crystal; space group; experimental value; method; result
ordered CsSn0.5Ge0.5; P-42c, no. 112; -; r²SCAN; "crystallographic density Dx 4.20 g/cc; decomposition energy ΔEd (compound minus competing phases) 6 meV per atom; crystal binding energy relative to isolated atoms 2.49 eV/atom"
ZnHfN2; P3m1, no. 156; -; r²SCAN; "crystallographic density Dx 9.37 g/cc; decomposition energy ΔEd (compound minus competing phases) -69 meV per atom; crystal binding energy relative to isolated atoms 5.53 eV/atom"
Sc4ZrP5; P63/mmc, no. 194; -; r²SCAN; "crystallographic density Dx 3.78 g/cc; decomposition energy ΔEd (compound minus competing phases) 38 meV per atom; crystal binding energy relative to isolated atoms 5.52 eV/atom; N(EF) 0.28 per eV per atom"
Sb2Te2S; R-3m; -; r²SCAN+rVV10; "crystallographic density Dx 5.88 g/cc; decomposition energy ΔEd (compound minus competing phases) 2 meV per atom; crystal binding energy relative to isolated atoms 2.92 eV/atom"
PbCuOSe; P4/nmm; -; r²SCAN; "crystallographic density Dx 7.53 g/cc; decomposition energy ΔEd (compound minus competing phases) 38 meV per atom; crystal binding energy relative to isolated atoms 3.71 eV/atom; N(EF) 0.44 per eV per atom"
Cu3TiTa3O11; C2, no. 5; -; r²SCAN; "crystallographic density Dx 7.67 g/cc; decomposition energy ΔEd (compound minus competing phases) 61 meV per atom; crystal binding energy relative to isolated atoms 6.40 eV/atom"
ordered Mg0.375Cd0.625Se2; R-3, no. 148; -; r²SCAN+rVV10; "crystallographic density Dx 5.57 g/cc; decomposition energy ΔEd (compound minus competing phases) 13 meV per atom; crystal binding energy relative to isolated atoms 2.97 eV/atom"
CsZnTh2SbTe4; I4/mcm; -; r²SCAN; "crystallographic density Dx 7.06 g/cc; decomposition energy ΔEd (compound minus competing phases) 130 meV per atom; crystal binding energy relative to isolated atoms 3.93 eV/atom; N(EF) 0.25 per eV per atom"
ZnSeO3; Pnma; ZnSeO3 (β): density 4.71 g/cm³; r²SCAN+rVV10; "crystallographic density Dx 5.67 g/cc; decomposition energy ΔEd (compound minus competing phases) 23 meV per atom; crystal binding energy relative to isolated atoms 3.80 eV/atom"
GeBrCl2; P4/mmm, no. 123; -; r²SCAN+rVV10; "crystallographic density Dx 3.07 g/cc; decomposition energy ΔEd (compound minus competing phases) 335 meV per atom; crystal binding energy relative to isolated atoms 2.64 eV/atom; N(EF) 0.22 per eV per atom"
Ba3In2Ge4; P31m, no. 157; -; r²SCAN; "crystallographic density Dx 5.64 g/cc; decomposition energy ΔEd (compound minus competing phases) 38 meV per atom; crystal binding energy relative to isolated atoms 3.54 eV/atom; N(EF) 0.39 per eV per atom"
LiNbN2; I-42d; -; r²SCAN; "crystallographic density Dx 4.05 g/cc; crystal binding energy relative to isolated atoms 5.45 eV/atom"
BaRe2Os4B2; I4/mmm, no. 139; -; BEEF-vdW; "crystallographic density Dx 14.24 g/cc; decomposition energy ΔEd (compound minus competing phases) 162 meV per atom; N(EF) 0.64 per eV per atom"
NaLiHgGeSe4; I-4, no. 82; -; r²SCAN+rVV10; "crystallographic density Dx 4.94 g/cc; decomposition energy ΔEd (compound minus competing phases) 8 meV per atom; crystal binding energy relative to isolated atoms 3.02 eV/atom"
Sc3O4; Cmcm, no. 63; -; PBEsol; "crystallographic density Dx 4.34 g/cc; decomposition energy ΔEd (compound minus competing phases) 32 meV per atom; N(EF) 0.26 per eV per atom"
NpWO6; P4/nmm, no. 129; -; r²SCAN+U; "crystallographic density Dx 4.49 g/cc; decomposition energy ΔEd (compound minus competing phases) 53 meV per atom"
CsBeB3O6; Pna21; -; r²SCAN; "crystallographic density Dx 3.21 g/cc; decomposition energy ΔEd (compound minus competing phases) 30 meV per atom; crystal binding energy relative to isolated atoms 6.28 eV/atom"
CaPtSn2O6; Cmmm, no. 65; -; r²SCAN; "crystallographic density Dx 7.44 g/cc; decomposition energy ΔEd (compound minus competing phases) 23 meV per atom; crystal binding energy relative to isolated atoms 5.03 eV/atom"
NaLi2PO4; Pmn21, no. 31; NaLi2PO4 (nalipoite, Pnma): density 2.58 g/cm³ (single crystal); r²SCAN; "crystallographic density Dx 2.62 g/cc; decomposition energy ΔEd (compound minus competing phases) -8 meV per atom; crystal binding energy relative to isolated atoms 4.90 eV/atom"
Mg4Zr13O30; P-1; -; r²SCAN; "crystallographic density Dx 5.31 g/cc; decomposition energy ΔEd (compound minus competing phases) 84 meV per atom; crystal binding energy relative to isolated atoms 7.05 eV/atom"
AlNbO3; P-1, no. 2; -; r²SCAN; "crystallographic density Dx 5.16 g/cc; decomposition energy ΔEd (compound minus competing phases) 148 meV per atom; crystal binding energy relative to isolated atoms 6.51 eV/atom"
Ca9Pd; P63/mcm, no. 193; -; r²SCAN; "crystallographic density Dx 1.93 g/cc; decomposition energy ΔEd (compound minus competing phases) 18 meV per atom; crystal binding energy relative to isolated atoms 2.44 eV/atom; N(EF) 0.89 per eV per atom"
HfTa4As5; R3m, no. 160; -; r²SCAN+rVV10; "crystallographic density Dx 12.00 g/cc; decomposition energy ΔEd (compound minus competing phases) 92 meV per atom; crystal binding energy relative to isolated atoms 6.18 eV/atom; N(EF) 0.30 per eV per atom"
SiB2O5; P212121, no. 19; -; r²SCAN; "crystallographic density Dx 2.78 g/cc; decomposition energy ΔEd (compound minus competing phases) 82 meV per atom; crystal binding energy relative to isolated atoms 6.51 eV/atom"
Gd2O2Te; I4/mmm; -; r²SCAN; "crystallographic density Dx 7.95 g/cc; decomposition energy ΔEd (compound minus competing phases) -146 meV per atom; crystal binding energy relative to isolated atoms 6.39 eV/atom"
SrAlGeO3(BO3); R-3; -; r²SCAN; "crystallographic density Dx 4.26 g/cc; decomposition energy ΔEd (compound minus competing phases) 39 meV per atom"
La4Si3; I-43d, no. 220; -; r²SCAN+rVV10; "crystallographic density Dx 5.27 g/cc; crystal binding energy relative to isolated atoms 5.24 eV/atom; N(EF) 0.031 per eV per atom"
AcHO; Pnma; -; r²SCAN; "crystallographic density Dx 8.14 g/cc; decomposition energy ΔEd (compound minus competing phases) -64 meV per atom; crystal binding energy relative to isolated atoms 5.26 eV/atom"
Pb5Bi2Te8; C2/m, no. 12; -; r²SCAN+rVV10; "crystallographic density Dx 7.88 g/cc; decomposition energy ΔEd (compound minus competing phases) 59 meV per atom; crystal binding energy relative to isolated atoms 3.07 eV/atom"
lithium gallium telluride (LiGaTe2); P-4m2, no. 115; -; r²SCAN+rVV10; "crystallographic density Dx 4.73 g/cc; crystal binding energy relative to isolated atoms 3.11 eV/atom"
NH4H2PO4; P212121; NH4H2PO4 (phase not stated): density 1.803 g/cm³ (tetragonal); r²SCAN+rVV10; "crystallographic density Dx 1.65 g/cc; decomposition energy ΔEd (compound minus competing phases) 15 meV per atom; crystal binding energy relative to isolated atoms 4.09 eV/atom"
Ca7LaPt2; C2, no. 5; -; r²SCAN; "crystallographic density Dx 3.62 g/cc; decomposition energy ΔEd (compound minus competing phases) 33 meV per atom; crystal binding energy relative to isolated atoms 3.49 eV/atom; N(EF) 0.68 per eV per atom"